First-principles data

r2SCAN+U predicts that RbSrUBr<sub>6</sub> (rubidium strontium uranium bromide) in P-31c has a quadrupole coupling size (Sr) of 7.53 MHz, a highest NQR line (Sr) of 1.25 MHz, a field gradient Vzz (Br) of -6.76 ×10²¹ V/m², a field gradient's asymmetry (Br) of 0.71, a quadrupole coupling size (Br) of 50.4 MHz and a highest NQR line (Br) of 27.3 MHz.
r2SCAN+U predicts that CuGe<sub>4</sub>Ni<sub>2</sub>O<sub>12</sub> in P-1 has a quadrupole coupling size (Ni) of 3.68 MHz and a highest NQR line (Ni) of 2.07 MHz.